Compound	Theory	Remark	Calculated optical band gap E_g from the Tauc plot [eV]	RI at 633 nm
Zr₀.₅Hf₀.₄La₀.₁O₀.₉N₀.₇ glass	r2SCAN with HSE06's shift	a learned potential made the glass	3.15	2.506
(Bi₂O₃)₀.₄₆(TiO₂)₀.₂₉₂(PbO)₀.₂₄₈ glass	r2SCAN with HSE06's shift	a learned potential made the glass	3.23	2.381